DFT results

Ta₂CoMo₆ [C2/m] | HSE12s | theoretical Eg 0.00 eV
YIrAgAl₅ [C2/m] | HSE | theoretical Eg 0.00 eV
Sc₆WO₁₂ [R3̄], at 3 GPa | HSE | theoretical Eg 4.20 eV
B-Ta2O5 [C2/c], +1.5% uniaxial strain along [100] | evGW0@r²SCAN | theoretical Eg 4.77 eV [measured: unstrained Ta2O5 (phase not stated): band gap 4.0 eV]
Sr₂PdLiAs₂ [P6̄m2], +1% uniaxial strain along [010] | r²SCAN | theoretical Eg 0.00 eV
AgInP2SeS5 [P1] | B1WC | theoretical Eg 2.14 eV
CdIn₄P₄Se [R3m] | TASK | theoretical Eg 1.54 eV
V3NbMn2 [P4/mmm] | r²SCAN | theoretical Eg 0.00 eV
InAl₃P₄ [P4̄m2] | LDA | theoretical Eg 1.42 eV
Rb₂CaMgSb₂ [P4̄m2], +0.5% uniaxial strain along [001] | r²SCAN | theoretical Eg 1.62 eV
CoSb2-type iridium pernitride, +1% uniaxial strain along [010] | HSE12s | theoretical Eg 1.05 eV
V₆MnCo [Cmmm], at 5 GPa | HISS | theoretical Eg 0.00 eV